Simulation summary

| compound | system | method | remark | result |
|---|---|---|---|---|
| bare Ru(0001) | surface Ru atom (bonded to 9 Ru, and to S of the adsorbate; 0.1 Å above the adsorbate-free surface's top heavy atom) beside intact adsorbed SO2, coverage 0.99 per nm² | RPBE ΔSCF on r2SCAN+rVV10 geometries | - | core-level Ru 3d5/2 binding energy (from the Fermi level, calibrated to one measured line) 279.60 eV; core-level Ru 3d5/2 binding-energy shift (relative to the substrate's own line) -0.39 eV |
| pristine RuAl (110) facet | surface Ru atom (bonded to 6 Al and 4 Ru, and to F of the adsorbate; level with the adsorbate-free surface's top heavy atom) beside intact adsorbed WF6, 1.00 nm⁻² coverage | r2SCAN ΔSCF on r2SCAN+rVV10 geometries | its lab check passed, but had no case like this; partly dissociated, with a bond stretched by over 18%; its calibration, in a metal, may not carry over; at best metastable, as a reacted form is lower | core-level Ru 3d5/2 binding energy (from the Fermi level, calibrated to one measured line) 278.63 eV |